Relaxed structures from a DFT study of interstitial In near the interface of amorphous Al2O3 on amorphous InGa3Zn2O8

They can include metastable forms and reference structures, such as a clean host or a free molecule. Learned potentials proposed many of the starting structures, and made any amorphous part.

A periodic cell (Al52Ga30In11O158Zn20, charge +2, net moment 1 μB), relaxed in r2SCAN:
271
Lattice="11 0 0 0 11 0 0 0 25.3497" pbc="T T T"
Ga 8.345 3.834 0.219
O 7.798 9.37 0.165
O 0.26 9.974 0.237
In 2.462 3.909 0.467
Zn 7.329 0.276 0.617
Zn 3.606 0.705 0.662
Ga 9.556 9.218 0.814
Ga 5.533 5.174 0.96
Ga 3.143 7.331 1.05
O 8.932 5.468 1.125
O 3.704 5.557 1.066
O 6.207 7.146 1.067
O 5.737 3.2 1.203
In 10.931 6.188 1.233
O 1.359 7.782 1.244
O 2.981 2.297 1.673
O 3.237 10.109 1.68
O 0.299 0.973 1.787
O 8.832 3.016 1.806
Zn 10.765 2.86 1.855
Zn 8.022 6.906 1.938
Zn 1.357 9.945 1.906
O 8.906 10.583 2.089
O 6.21 0.423 2.211
O 9.751 7.878 2.21
O 0.791 4.458 2.308
Ga 6.055 2.177 2.656
O 3.898 7.805 2.709
O 5.955 5.383 2.836
Ga 5.593 7.213 3.131
Ga 10.187 0.357 3.199
Zn 8.284 4.235 3.244
Ga 2.818 2 3.446
O 7.283 7.995 3.45
Ga 3.825 9.871 3.388
In 7.24 10.114 3.466
O 0.299 9.805 3.622
O 4.622 2.52 3.887
O 0.807 6.714 3.878
Ga 10.57 8.065 3.87
O 7.256 2.648 3.979
Zn 4.734 4.566 4.038
O 2.803 0.313 4.083
Ga 1.245 4.781 4.069
O 10.066 1.887 4.26
Zn 2.667 7.141 4.282
O 5.37 9.79 4.362
O 1.795 2.947 4.591
O 3.05 5.272 4.687
O 8.358 5.465 4.694
O 8.725 10.762 4.837
O 2.932 8.878 4.99
Ga 8.322 1.618 5.104
O 5.273 7.213 5.07
Zn 1.573 10.311 5.099
In 7.618 7.334 5.5
O 9.709 8 5.52
Ga 5.4 2.398 5.609
O 5.763 4.207 5.755
O 0.508 4.654 5.799
Zn 10.749 2.841 5.854
Ga 4.579 8.805 5.905
O 6.64 1.102 5.997
In 2.449 3.85 6.535
Zn 4.911 5.924 6.488
O 8.828 2.68 6.581
In 7.774 4.582 6.569
Zn 10.76 6.26 6.6
In 9.347 9.806 6.703
O 0.598 10.238 6.725
O 3.955 2.311 6.777
O 7.271 9.146 6.918
O 4.583 10.325 7.001
O 6.706 6.415 7.19
Ga 6.373 10.734 7.238
O 1.412 7.01 7.307
O 0.949 2.462 7.474
O 9.322 5.553 7.545
Zn 1.503 0.619 7.746
O 4.312 7.896 7.726
O 3.733 5.05 7.784
Ga 0.918 8.663 7.809
O 8.873 0.201 8.206
Ga 4.429 1.712 8.441
O 10.166 8.72 8.402
O 6.878 3.912 8.485
In 8.002 2.128 8.575
O 6.128 0.988 8.659
Zn 2.88 6.715 8.657
Ga 3.928 9.629 8.687
O 3.129 0.526 8.86
In 6.292 7.66 8.852
Ga 5.219 4.551 8.971
O 2.123 9.244 9.005
Ga 0.337 2.741 9.246
Zn 9.163 5.226 9.381
O 9.591 3.251 9.578
O 5.58 9.524 9.62
O 0.264 0.86 9.723
O 4.467 3.034 9.733
O 1.649 3.904 9.83
O 5.118 6.109 9.919
O 7.998 7.065 9.927
Ga 9.587 10.98 9.932
Ga 9.642 7.907 9.957
O 10.483 6.346 10.345
Zn 1.912 10.937 10.355
Zn 6.277 0.133 10.585
O 8.169 1.054 10.61
O 2.514 6.86 10.694
Ga 3.048 3.205 10.882
O 9.806 9.469 11.014
In 0.997 5.365 11.294
O 3.083 9.786 11.329
O 2.409 1.625 11.518
In 9.178 2.625 11.743
Ga 4.315 6.396 11.654
Zn 7.724 6.309 11.774
O 5.312 1.01 12.032
O 3.492 4.622 12.005
Ga 2.261 8.322 11.966
O 0.017 3.567 12.073
O 8.171 4.477 12.108
O 5.977 7.035 12.279
Zn 3.687 0.147 12.57
O 10.264 1.026 12.799
Ga 1.051 1.454 12.812
O 8.446 7.845 12.944
Ga 9.845 9.064 12.885
O 0.637 8.287 12.96
O 3.471 7.443 13.057
Ga 6.18 1.869 13.378
O 0.806 5.619 13.357
Ga 6.676 8.276 13.503
O 1.953 10.967 13.499
O 8.027 2.129 13.624
O 5.98 3.685 13.629
Al 7.821 4.102 13.82
Zn 4.114 4.17 13.758
O 6.554 10.071 13.757
Al 0.19 4.053 13.869
O 1.375 2.731 14.028
Al 0.767 7.068 14.3
O 9.731 10.011 14.454
Ga 9.443 0.93 14.592
O 9.542 4.047 14.569
O 7.494 5.621 14.768
Al 3.765 7.512 14.87
O 4.211 5.709 15.032
O 5.517 1.379 15.095
O 5.785 7.625 15.079
O 3.422 9.321 15.111
Al 2.042 10.461 15.158
O 10.355 7.287 15.291
Al 6.48 10.865 15.302
O 2.114 6.85 15.36
O 3.311 3.439 15.503
Al 5.888 5.801 15.629
Al 8.798 6.495 15.693
Al 1.525 2.51 15.81
O 0.845 4.291 15.833
O 8.074 0.385 15.904
O 10.559 1.91 15.87
Al 2.55 5.142 15.866
O 2.338 0.948 16.045
Al 9.99 8.99 15.967
O 0.725 9.643 16.048
O 8.309 8.211 16.091
Al 4.821 2.713 16.153
Al 9.861 3.582 16.367
O 5.865 4.133 16.467
O 5.788 9.824 16.52
Al 6.639 8.229 16.725
Al 4.125 9.378 16.751
O 9.046 5.203 16.919
O 8.164 2.892 16.951
O 4.129 7.661 17.026
O 6.731 6.388 17.18
Al 7.377 4.439 17.362
Al 8.054 1.232 17.466
O 2.661 5.302 17.615
O 4.391 1.968 17.655
O 2.98 10.209 17.678
O 1.636 2.586 17.759
Al 1.222 9.633 17.779
Al 2.77 1.043 17.91
O 10.274 9.13 18.102
O 10.414 3.49 18.185
Al 2.953 6.981 18.152
O 6.622 0.665 18.338
O 1.496 7.971 18.252
Al 1.301 4.343 18.372
O 9.448 0.826 18.48
Al 0.011 1.82 18.523
O 6.942 8.575 18.453
O 0.998 0.231 18.574
O 0.229 5.741 18.617
Al 9.561 5.074 18.943
Al 7.346 6.871 18.919
Al 10.847 7.455 18.955
O 7.592 4.803 19.088
O 9.092 6.882 19.077
Al 5.212 1.613 19.212
Al 6.476 10.111 19.349
Al 9.536 10.256 19.344
O 3.48 0.98 19.674
O 4.853 9.385 19.713
O 3.567 6.819 19.785
O 2.01 4.258 20.093
O 6.083 6.504 20.122
O 0.573 1.923 20.233
O 5.99 2.985 20.156
O 8.033 10.08 20.239
Al 1.096 0.173 20.461
Al 6.256 4.76 20.53
O 5.796 0.523 20.635
O 2.232 9.764 20.622
O 9.874 4.71 20.671
O 0.267 7.53 20.681
Al 5.006 7.865 20.682
Al 3.896 10.539 20.682
Al 3.034 5.535 20.849
O 10.542 10.352 20.755
Al 1.394 3.042 21.254
Al 6.63 1.885 21.486
O 4.481 4.741 21.533
Al 0.133 5.843 21.507
Al 1.809 8.168 21.539
O 6.302 8.598 21.77
O 1.865 6.264 21.936
O 3.68 8.118 21.947
Al 7.683 9.597 21.911
O 8.31 2.381 21.977
Al 8.966 4.241 22.148
O 7.268 4.92 22.051
O 2.789 2.469 22.247
O 1.099 0.444 22.262
O 0.491 3.965 22.416
O 4.001 10.94 22.511
Al 10.714 10.228 22.57
Al 4.198 3.429 22.694
O 9.196 9.101 22.702
O 9.897 6.034 22.762
O 7.188 0.117 22.892
O 5.689 2.489 22.871
Al 2.564 0.855 23.043
O 0.897 8.873 23.029
Al 8.516 1.393 23.463
Al 6.687 5.784 23.484
Al 9.372 7.504 23.487
Al 5.464 10.82 23.539
Al 4.236 7.997 23.574
O 10.027 0.532 23.863
O 9.308 3.797 23.948
O 5.245 6.631 23.915
O 7.741 7.103 24.011
Al 0.072 4.02 24.089
O 5.37 9.212 24.288
O 4.079 3.522 24.455
O 2.136 0.661 24.706
O 2.874 8.052 24.692
Al 5.749 2.638 24.77
O 6.686 4.561 24.827
Al 1.058 8.454 24.778
O 5.228 0.883 24.937
O 7.603 1.964 24.897
O 0.977 5.227 25
O 10.323 7.757 24.959
Al 6.617 8.126 24.954
Al 0.413 0.846 25.224
O 0.475 2.676 25.18

A periodic cell (Al52Ga30In11O158Zn20, net moment 1 μB), relaxed in r2SCAN:
271
Lattice="11 0 0 0 11 0 0 0 25.3497" pbc="T T T"
Ga 8.399 3.794 0.155
O 7.88 9.378 0.178
O 0.247 9.873 0.238
In 2.544 3.91 0.419
Zn 7.6 0.34 0.709
Zn 3.604 0.668 0.684
Ga 5.601 5.15 0.918
O 5.958 7.165 0.91
Ga 9.569 9.047 0.911
O 8.913 5.357 1.111
O 3.753 5.501 1.082
Ga 3.188 7.283 1.057
O 5.772 3.166 1.172
In 10.905 6.117 1.204
O 1.382 7.701 1.21
O 9.13 2.666 1.437
Zn 0.08 2.814 1.648
O 0.395 0.9 1.724
O 2.981 2.293 1.675
O 3.278 10.091 1.743
Zn 1.403 9.861 1.874
O 8.954 10.517 2.111
O 6.263 0.377 2.151
O 0.847 4.46 2.29
O 9.797 7.733 2.31
Ga 6.028 2.121 2.627
O 3.916 7.771 2.731
O 6.059 5.444 2.786
Zn 8.321 6.282 2.775
Ga 5.675 7.289 2.812
Ga 10.254 0.352 3.125
Zn 8.921 3.494 3.117
O 7.272 7.952 3.402
Ga 2.827 2.053 3.471
Ga 3.822 9.901 3.475
In 7.234 10.063 3.473
O 0.338 9.81 3.573
O 7.355 2.511 3.836
O 4.656 2.564 3.882
O 0.988 6.734 3.889
Ga 10.7 8.037 3.926
Zn 4.837 4.633 3.991
O 2.818 0.376 4.129
Ga 1.244 4.832 4.08
O 9.079 5.066 4.103
O 10.029 1.872 4.19
Zn 2.858 7.113 4.365
O 5.378 9.806 4.419
O 1.719 2.958 4.577
O 3.121 5.194 4.686
O 8.687 10.721 4.867
O 2.879 8.94 4.997
Ga 8.294 1.549 5.135
Zn 1.528 10.382 5.103
O 5.078 7.283 5.271
Ga 5.415 2.457 5.62
O 9.926 8.013 5.585
O 5.947 4.237 5.691
In 7.303 7.427 5.736
Zn 10.807 2.84 5.795
O 0.526 4.709 5.837
O 6.624 1.137 6.002
In 8.058 4.814 5.967
Ga 4.442 8.881 6.049
O 8.809 2.802 6.453
Zn 4.856 5.816 6.482
In 2.416 3.91 6.578
Zn 10.752 6.349 6.62
In 9.299 9.772 6.697
O 0.496 10.293 6.677
O 3.993 2.45 6.782
O 4.513 10.481 7.016
O 7.161 9.192 7.07
Ga 6.306 10.832 7.313
O 1.366 7.076 7.431
O 0.955 2.44 7.452
O 9.255 5.581 7.475
Zn 1.49 0.575 7.825
O 3.635 5.112 7.801
O 6.232 6.161 7.825
Ga 0.855 8.737 7.811
O 4.099 8.148 7.915
O 8.855 0.288 8.145
O 10.104 8.786 8.448
Ga 4.455 1.977 8.5
In 8.035 2.274 8.474
O 6.145 1.199 8.635
Zn 2.86 6.714 8.749
Ga 3.821 9.897 8.751
O 1.945 9.714 8.854
O 3.184 0.792 8.99
Ga 5.427 4.878 9.02
In 6.024 7.859 9.02
O 7.093 4.028 9.133
Ga 0.347 2.784 9.207
Zn 8.723 5.157 9.237
O 9.626 3.252 9.547
O 4.504 3.333 9.731
O 5.488 9.795 9.65
O 0.229 0.941 9.774
O 1.6 4.008 9.818
Ga 9.574 0.004 9.872
Ga 9.473 7.96 9.946
O 4.763 6.327 10.071
O 7.737 7.447 10.072
Zn 1.878 0.128 10.435
O 9.957 6.255 10.425
Zn 6.31 0.312 10.571
O 8.176 1.048 10.613
O 1.971 7.024 10.584
Ga 3.05 3.397 10.848
O 9.828 9.514 11.017
In 0.694 5.452 11.161
O 2.995 9.828 11.287
O 2.443 1.808 11.572
In 9.124 2.631 11.675
Zn 7.914 6.336 11.764
Ga 4.465 6.356 11.883
Ga 2.186 8.324 11.897
O 10.985 3.557 12.004
O 5.31 1.056 12.068
O 3.493 4.706 12.096
O 8.215 4.483 12.191
Zn 3.675 0.188 12.516
O 6.12 6.902 12.457
O 10.281 1.109 12.849
Ga 1.06 1.59 12.829
Ga 9.875 9.139 12.875
O 3.486 7.506 12.99
O 8.541 7.852 13.014
O 0.653 8.374 13.039
O 0.61 5.682 13.296
Ga 6.182 1.885 13.416
O 1.963 0.084 13.493
Ga 6.777 8.255 13.569
O 8.023 2.141 13.662
O 5.977 3.696 13.69
Al 0.068 4.086 13.717
Zn 4.087 4.111 13.792
O 6.588 10.05 13.786
Al 7.82 4.098 13.866
O 1.294 2.877 14.094
Al 0.717 7.087 14.298
O 9.727 10.046 14.47
Ga 9.448 0.961 14.605
O 9.559 4.053 14.625
O 7.51 5.611 14.826
Al 3.755 7.52 14.832
O 4.219 5.719 15.016
O 5.524 1.372 15.127
O 5.784 7.629 15.106
O 3.394 9.326 15.087
Al 2.023 10.488 15.127
O 2.11 6.811 15.284
Al 6.498 10.861 15.319
O 10.363 7.296 15.372
O 3.311 3.438 15.525
Al 5.886 5.803 15.637
Al 8.801 6.504 15.743
O 8.085 0.386 15.928
O 10.565 1.915 15.915
Al 1.479 2.524 15.858
Al 2.578 5.148 15.892
O 2.32 0.964 16.038
Al 9.977 9.011 15.978
O 0.721 9.661 16.04
O 0.888 4.3 16.136
O 8.288 8.224 16.094
Al 4.823 2.708 16.173
Al 9.876 3.585 16.41
O 5.848 4.138 16.495
O 5.778 9.826 16.526
Al 6.619 8.227 16.742
Al 4.11 9.39 16.722
O 8.155 2.89 16.957
O 9.046 5.2 16.956
O 4.112 7.679 17.013
O 6.728 6.385 17.197
Al 7.372 4.437 17.37
Al 8.053 1.232 17.485
O 2.726 5.332 17.632
O 4.384 1.95 17.662
O 2.97 10.212 17.661
O 1.632 2.536 17.81
Al 1.217 9.631 17.765
Al 2.761 1.033 17.918
O 10.261 9.121 18.087
O 10.39 3.466 18.224
Al 1.269 4.358 18.228
Al 2.962 7.005 18.162
O 1.489 7.971 18.24
O 6.621 0.64 18.334
O 9.445 0.823 18.499
O 6.938 8.56 18.465
O 0.979 0.2 18.594
Al 0.013 1.809 18.559
O 0.211 5.745 18.581
Al 7.338 6.856 18.937
Al 9.56 5.065 18.951
Al 10.843 7.442 18.955
O 7.59 4.79 19.095
O 9.083 6.877 19.103
Al 5.212 1.574 19.205
Al 9.542 10.246 19.341
Al 6.471 10.087 19.369
O 3.481 0.947 19.676
O 4.835 9.357 19.687
O 3.552 6.835 19.796
O 1.987 4.25 20.021
O 6.02 2.934 20.122
O 6.054 6.464 20.105
O 8.044 10.074 20.233
O 0.563 1.879 20.271
Al 1.09 0.133 20.479
Al 6.236 4.718 20.511
O 5.799 0.478 20.619
O 2.221 9.727 20.606
O 9.878 4.685 20.668
O 0.283 7.488 20.676
Al 4.997 7.841 20.673
Al 3.886 10.492 20.678
Al 3.025 5.495 20.792
O 10.54 10.305 20.762
Al 1.432 3.035 21.2
O 4.462 4.647 21.421
Al 6.638 1.837 21.461
Al 0.151 5.801 21.52
Al 1.831 8.128 21.534
O 6.331 8.563 21.688
O 8.319 2.326 21.935
O 1.898 6.238 21.921
O 3.689 8.147 21.942
Al 7.698 9.556 21.895
O 7.267 4.877 22.022
Al 8.953 4.198 22.118
O 2.791 2.422 22.23
O 1.111 0.368 22.281
O 0.561 3.988 22.364
O 4.02 10.903 22.488
Al 10.719 10.154 22.574
Al 4.208 3.394 22.651
O 9.197 9.039 22.698
O 5.701 2.463 22.828
O 9.884 5.998 22.757
O 7.191 0.067 22.867
Al 2.585 0.801 23.044
O 0.897 8.797 23.032
Al 8.524 1.341 23.425
Al 6.663 5.748 23.447
Al 9.343 7.45 23.504
Al 5.468 10.761 23.542
Al 4.262 7.893 23.555
O 5.109 6.403 23.667
O 10.027 0.468 23.844
O 9.363 3.703 23.876
Al 0.126 3.94 24.028
O 7.681 7.093 23.995
O 5.428 9.118 24.224
O 4.105 3.486 24.411
O 2.168 0.503 24.698
Al 5.755 2.576 24.735
O 2.912 7.999 24.691
O 7.574 1.911 24.827
O 6.725 4.526 24.788
Al 1.076 8.375 24.779
O 5.161 0.858 24.886
O 0.617 2.567 25.032
O 0.98 5.149 24.979
O 10.313 7.665 24.973
Al 6.707 8.176 25.024
Al 0.441 0.728 25.172

A periodic cell (Al52Ga30In11O158Zn20, charge +1), relaxed in r2SCAN:
271
Lattice="11 0 0 0 11 0 0 0 25.3497" pbc="T T T"
Ga 8.36 3.684 0.118
O 7.909 9.371 0.128
O 0.216 9.785 0.18
In 2.572 3.973 0.426
Zn 3.523 0.733 0.65
O 5.887 7.205 0.717
Zn 7.936 0.582 0.85
Ga 9.542 8.952 0.873
Ga 5.615 5.166 0.961
O 3.773 5.525 1.087
In 10.857 6.04 1.149
Ga 3.231 7.308 1.065
O 5.82 3.195 1.218
O 1.373 7.634 1.215
O 9.157 2.401 1.303
O 8.916 5.106 1.256
Zn 0.216 2.702 1.572
O 3.244 10.074 1.619
O 0.408 0.785 1.684
O 2.924 2.333 1.68
Zn 1.374 9.786 1.802
O 9.046 10.385 2.092
O 6.523 0.501 2.165
O 0.801 4.41 2.235
O 9.655 7.57 2.361
Ga 5.918 7.601 2.55
Ga 6.088 2.173 2.707
O 6.189 5.684 2.711
O 4.016 7.798 2.721
Zn 8.302 5.984 2.919
Zn 9.125 3.215 2.989
Ga 10.313 0.212 3.125
In 7.17 9.808 3.271
Ga 3.751 10.001 3.339
Ga 2.917 2.176 3.502
O 0.356 9.651 3.553
O 7.497 2.61 3.904
Ga 10.623 7.941 3.935
O 2.641 0.438 3.999
O 4.734 2.452 3.951
O 0.963 6.648 3.993
O 9.714 4.645 4.085
Ga 0.641 4.775 4.099
O 10.16 1.687 4.242
Zn 2.863 7.07 4.243
O 5.296 10.273 4.284
O 1.839 3.23 4.548
Zn 5.574 5.439 4.591
O 7.592 6.204 4.739
O 8.616 10.609 4.761
O 2.985 8.958 4.912
Zn 1.542 10.305 5.043
Ga 8.311 1.419 5.12
O 3.678 5.596 5.191
O 5.481 7.653 5.577
O 9.871 7.969 5.617
Ga 5.491 2.471 5.65
In 8.298 4.483 5.734
Ga 4.678 9.263 5.705
Zn 10.985 2.684 5.853
O 6.224 4.12 5.923
O 6.707 1.133 6.138
O 0.556 4.678 6.058
In 2.626 4.125 6.428
O 9.005 2.628 6.465
In 7.433 7.272 6.502
In 9.363 9.837 6.63
O 0.515 10.26 6.616
Zn 10.731 6.343 6.703
O 4.026 2.487 6.785
Zn 4.389 6.647 6.878
O 4.641 10.36 7.148
O 7.382 9.25 7.171
O 8.931 5.84 7.267
O 1.067 2.353 7.474
O 1.339 7.054 7.502
Ga 6.429 10.796 7.501
Zn 1.588 0.536 7.791
Ga 0.848 8.735 7.814
O 6.13 6.38 7.919
O 3.633 5.162 7.975
O 8.88 0.308 8.16
O 3.972 8.022 8.425
O 10.094 8.787 8.418
Ga 4.472 1.964 8.489
In 8.055 2.292 8.456
O 6.177 1.228 8.709
O 1.897 9.794 8.8
Ga 5.378 4.846 8.917
Ga 3.835 9.835 8.87
O 3.275 0.729 9.014
O 7.084 4.069 8.974
Zn 2.669 6.607 8.995
Ga 0.367 2.774 9.164
Zn 8.655 5.238 9.157
O 9.651 3.324 9.473
In 5.883 7.783 9.509
O 4.515 3.29 9.741
O 5.608 9.836 9.692
O 0.205 0.975 9.847
Ga 9.582 0.021 9.883
O 1.578 3.988 9.871
Ga 9.518 7.946 9.934
O 7.811 7.296 10.047
O 4.838 6.095 10.247
O 10.087 6.22 10.168
Zn 1.876 0.135 10.413
Zn 6.334 0.39 10.624
O 8.206 1.099 10.607
O 1.898 6.958 10.729
Ga 3.058 3.37 10.847
O 9.805 9.505 10.998
In 0.609 5.368 11.242
O 3.016 9.774 11.207
O 2.439 1.763 11.538
In 9.159 2.642 11.691
Zn 7.878 6.334 11.822
Ga 2.188 8.317 11.946
Ga 4.444 6.247 12.019
O 5.285 1.066 12.089
O 10.981 3.522 12.125
O 8.207 4.492 12.162
O 3.433 4.63 12.166
O 6.09 7.041 12.377
Zn 3.658 0.165 12.482
O 10.261 1.031 12.822
Ga 1.03 1.546 12.78
Ga 9.872 9.16 12.876
O 3.48 7.491 13.023
O 8.532 7.873 12.992
O 0.636 8.38 13.05
O 0.563 5.677 13.33
O 1.951 0.014 13.437
Ga 6.175 1.881 13.434
O 8.016 2.129 13.628
Ga 6.775 8.289 13.594
O 5.97 3.701 13.661
Zn 4.056 4.005 13.831
Al 7.821 4.092 13.846
O 6.578 10.079 13.788
Al 0.156 4.072 13.918
O 1.373 2.768 14.05
Al 0.691 7.091 14.315
O 9.697 10.034 14.479
Ga 9.43 0.942 14.593
O 9.515 4.013 14.617
O 7.49 5.619 14.784
Al 3.742 7.513 14.867
O 4.199 5.695 14.988
O 5.513 1.377 15.138
O 5.765 7.615 15.093
O 3.393 9.321 15.086
Al 2.013 10.466 15.095
O 2.092 6.818 15.289
Al 6.476 10.86 15.335
O 10.336 7.289 15.386
O 3.299 3.416 15.556
Al 5.869 5.785 15.616
Al 8.771 6.497 15.739
Al 1.492 2.494 15.823
O 0.842 4.301 15.837
O 8.065 0.387 15.923
O 10.551 1.904 15.887
Al 2.538 5.138 15.851
O 2.312 0.93 16.023
Al 9.956 9.002 15.991
O 0.712 9.643 16.011
O 8.256 8.22 16.071
Al 4.809 2.693 16.199
Al 9.809 3.55 16.39
O 5.832 4.127 16.48
O 5.759 9.804 16.522
Al 6.602 8.21 16.742
Al 4.092 9.375 16.731
O 9.015 5.18 16.937
O 8.122 2.874 16.966
O 4.074 7.65 16.984
O 6.712 6.368 17.176
Al 7.344 4.427 17.371
Al 8.018 1.215 17.489
O 2.642 5.299 17.595
O 4.356 1.931 17.672
O 1.613 2.564 17.749
Al 1.203 9.621 17.737
O 2.952 10.193 17.665
Al 2.736 1.014 17.906
O 10.232 9.119 18.046
Al 2.915 6.975 18.134
O 10.394 3.465 18.176
O 1.455 7.957 18.21
O 6.588 0.615 18.323
Al 1.269 4.331 18.329
O 0.965 0.206 18.547
O 9.428 0.819 18.477
Al 10.991 1.797 18.517
O 6.916 8.536 18.463
O 0.196 5.723 18.563
Al 9.536 5.054 18.93
Al 7.316 6.834 18.936
Al 10.823 7.427 18.931
O 7.577 4.78 19.087
O 9.067 6.866 19.071
Al 5.183 1.548 19.21
Al 9.519 10.239 19.313
Al 6.441 10.06 19.372
O 4.795 9.339 19.648
O 3.436 0.932 19.676
O 3.516 6.802 19.764
O 1.983 4.224 20.038
O 6.008 2.91 20.104
O 6.015 6.43 20.078
O 0.556 1.875 20.226
O 8.03 10.086 20.21
Al 1.077 0.125 20.443
Al 6.212 4.692 20.508
O 5.767 0.455 20.607
O 9.868 4.658 20.635
O 0.27 7.463 20.646
Al 4.973 7.822 20.639
O 2.188 9.709 20.575
O 10.53 10.285 20.72
Al 3.856 10.465 20.666
Al 3.021 5.482 20.803
Al 1.415 2.998 21.206
Al 6.618 1.817 21.449
O 4.443 4.606 21.401
Al 0.136 5.777 21.494
Al 1.809 8.109 21.503
O 6.331 8.551 21.599
O 8.306 2.31 21.914
O 1.878 6.22 21.912
O 3.663 8.149 21.904
Al 7.677 9.55 21.864
O 7.252 4.851 22.006
Al 8.943 4.189 22.101
O 1.081 0.358 22.248
O 2.765 2.41 22.246
O 0.528 3.961 22.34
Al 10.701 10.124 22.534
O 3.992 10.896 22.468
Al 4.192 3.375 22.653
O 9.861 5.984 22.708
O 9.18 9.023 22.662
O 7.162 0.061 22.835
O 5.676 2.437 22.819
Al 2.555 0.776 23.024
O 0.866 8.757 23.007
Al 8.487 1.296 23.381
Al 6.636 5.729 23.427
O 5.077 6.388 23.532
Al 9.329 7.43 23.456
Al 4.244 7.885 23.518
Al 5.435 10.806 23.543
O 9.992 0.429 23.815
O 9.356 3.719 23.869
O 7.668 7.082 23.934
Al 0.122 3.875 24.008
O 5.416 9.135 24.136
O 4.101 3.494 24.415
O 2.128 0.435 24.663
O 2.902 7.972 24.679
Al 1.072 8.309 24.749
O 7.543 1.935 24.762
Al 5.73 2.583 24.752
O 6.707 4.535 24.789
O 5.093 0.889 24.885
O 0.97 5.1 24.943
Al 6.724 8.232 24.912
O 0.597 2.487 24.981
O 10.289 7.566 24.966
Al 0.404 0.648 25.12
